DFT results

Task: estimate the DFT (PBEsol) result for Ba2BO3Br (#164).
Answer: static relative permittivity 9.4